Task: estimate the DD-RSH-CAM with spin-orbit coupling result for magnesium mercury zinc selenide (Mg2HgZn2Se5) (space group I-4m2).
Answer: theoretical lowest direct band-to-band transition energy minus band gap in DD-RSH-CAM 0.00 eV

Q: What does r²SCAN with the coupling to phonons give for Cu3AsSe4 (space group I-42m)?
A: The γ (r2SCAN, with SOC correction if any) is 5.34 mJ/(mol K²).

Task: estimate the HSE06 result for Y4Ti3SnO14 (space group R-3m).
Answer: theoretical bandgap energy 4.84 eV

Task: estimate the r²SCAN+rVV10 result for Cd4TeS3 (space group I-42m) (temperature: 300).
Answer: κL along the highest-κ direction at 300 K (r2SCAN, BTE) 4.74 W m⁻¹ K⁻¹, lattice contribution to the thermal conductivity at 300 K (directional average, single isotope per element, r2SCAN + BTE) 4.62 W m⁻¹ K⁻¹, Γ_4ph/Γ_total of heat-carrying phonons at 300 K (r2SCAN, BTE) 27.8 %, thermal-conductivity-weighted median phonon mean free path at 300 K from r2SCAN BTE calculations 118.7 nm, κL along a at 300 K (BTE, r2SCAN) 4.74 W m⁻¹ K⁻¹ and b-axis lattice thermal conductivity at 300 K from the Boltzmann transport equation with r2SCAN 4.74 W m⁻¹ K⁻¹

Task: estimate the Boltzmann equation in PET-MAD, on a structure that the potential relaxed and DFT didn't result for Mg2Li3SbO6 (space group C2/m) (temperature: 300).
Answer: wave-like tunneling fraction of κL at 300 K from the Boltzmann transport equation with a machine learning potential 13.93 %, four-phonon scattering fraction for heat-carrying phonons at 300 K (BTE, MLIP) 15.4 %, mean free path above which phonons carry half of the heat at 300 K (Boltzmann transport, machine-learned potential) 18.4 nm, lattice thermal conductivity along the a axis at 300 K from the Boltzmann transport equation with a machine learning interatomic potential 5.61 W m⁻¹ K⁻¹, lattice contribution to the thermal conductivity along b at 300 K (Boltzmann transport, ML interatomic potential) 5.65 W m⁻¹ K⁻¹ and c-axis lattice thermal conductivity at 300 K from the Boltzmann transport equation with a machine-learned potential 4.00 W m⁻¹ K⁻¹

Task: estimate the r²SCAN+rVV10 result for silver titanium telluride (Ag3TiTe4) (space group Cmmm).
Answer: bulk modulus K 65 GPa

Task: estimate the r²SCAN+rVV10 result for HgAg2SiTe4 (space group I-4).
Answer: density 6.39 g cm⁻³, energy above the convex hull of competing phases 10 meV per atom and E_coh per atom 2.84 eV atom⁻¹

Task: estimate the r²SCAN+D4 result for NdSeF (space group P4/nmm).
Answer: bulk modulus K 97 GPa